V4AlB5 (Amm2) by LDA (remark: doubtful: it includes the strain energy of another functional's geometry) => mixing energy relative to V₂B₃ and V₂Al₃ in the Cmcm structure 89.05 meV/atom